Simulation summary

r2SCAN with a full core hole predicts that an O atom (of a hydroxyl; neighbours Zn at 2.01 Å (which has 4 O), Ga at 2.01 Å (5 O); H at 0.966 Å; 0.97 Å from the defect) at interstitial H (charge +1; as a hydroxyl; nearest metals Ga at 2.4 Å, Ga at 2.4 Å, Zn at 2.4 Å, Ga at 2.8 Å and Zn at 3.1 Å) in non-crystalline In–Ga–Zn oxide with [In]:[Ga]:[Zn] = 1:4:1 (remark: such values missed their lab check; a learned potential made the glass) has a shift in the O K-edge absorption threshold with respect to the same atom without the defect of 2.08 eV and an O K-edge absorption centroid shift relative to the same atom without the defect of 0.97 eV.
LAK with a full core hole on r2SCAN geometries predicts that a hydroxyl's O at interstitial H (charge +1) in low-density amorphous InGaZnO4 (5.24 g/cm³) (remark: such values missed their lab check; a learned potential made the glass; some sites aren't minima in HSE06; some sites include a lasting rearrangement of the glass) has an O K-edge NEXAFS onset shift from the defect-free reference at the same atom, averaged over 3 sites with 1 In, 1 Ga and 1 Zn nearest neighbors of 1.86 eV, a site-matched ΔE0 of the O K edge onset relative to the pristine host, averaged over 3 sites bonded to 3 Zn of 1.97 eV, a ⟨ΔE_centroid⟩ (O K-edge XAS, same atom with defect minus without, mean over 36 sites) of 0.85 eV, a lowest value over 36 sites of the oxygen K-edge X-ray absorption centroid shift, referenced to the same atom without the defect of 0.48 eV and a shift of the intensity-weighted mean energy of the oxygen K-edge absorption from the same atom's defect-free value, maximum over 36 sites of 1.45 eV.